* HfO₂ (#29), Al-Al pair (Al_Hf–Al_Hf), charge -1, spin 1/2, about C1 symmetry, nucleus: O with 1 Al at 2.03 Å, 2 Hf at 2.05 to 2.16 Å and 1 O at 2.23 Å, 2.23 Å from the atom with the most spin: DD-PBE0 on HSE06 geometries (remark: this charge is never the stable one; the electron may be partly the host's own) isotropic ¹⁷O hyperfine constant A_iso -60.0 MHz, anisotropic ¹⁷O hyperfine coupling constant b (A∥ = a + 2b) -40.2 MHz, nuclear quadrupole coupling constant of ¹⁷O -2.77 MHz, local spin population from Voronoi analysis 0.241 electrons